DFT results

Calculations on K4Nb2O7 (C2/m) with DFT-r2SCAN yield a formation energy of -2.49 eV/atom.
With DFT-PBEsol, we obtain for Ag3Ti (P4/nmm) a formation energy of -0.04 eV/atom.
Calculations on Tl2P2S6 (Immm) with DFT-r2SCAN yield a formation energy of -0.42 eV/atom.
With DFT-r2SCAN, we obtain for Sn3Ni4La2Ge (P-4m2) a formation energy of -0.57 eV/atom.
With DFT-r2SCAN, we obtain for Hf4UN5 (R-3m) a formation energy of -1.85 eV/atom.
With r2SCAN+rVV10, we obtain for hcp Hf (P63/mmc) a formation energy of 0.00 eV/atom.
With DFT-r2SCAN, we obtain for Hf3Si (Cmcm) (spin-restricted) a formation energy of -0.51 eV/atom.
Calculations on BiO2 (C2/c) with DFT-r2SCAN yield a formation energy of -1.10 eV/atom.
With DFT-r2SCAN, we obtain for Mg2RuGa (Fm-3m) a formation energy of -0.02 eV/atom.
Calculations on Nb2Ta2Ti (I4/mmm) with DFT-r2SCAN yield a formation energy of 0.05 eV/atom.
Calculations on Zn3Pt2Sm (P6/mmm) with DFT-r2SCAN yield a formation energy of -0.80 eV/atom.
With DFT-r2SCAN, we obtain for Fe5Ni6Si (Pmmm) a formation energy of -0.17 eV/atom.
Calculations on V2BiLaO8 (I-4m2) with DFT-HSE06 yield a formation energy of -2.56 eV/atom.
With DFT-r2SCAN, we obtain for MoZnN2 (P63mc) a formation energy of -0.43 eV/atom.
With revTPSS, we obtain for Pt3Si (C2/m) a formation energy of -0.55 eV/atom. Experiment gives Pt3Si (phase not stated) a formation enthalpy of -210.9 kJ/mol.
Calculations on CuIn2Se4 (I-4) with r2SCAN+rVV10 yield a formation energy of -0.50 eV/atom.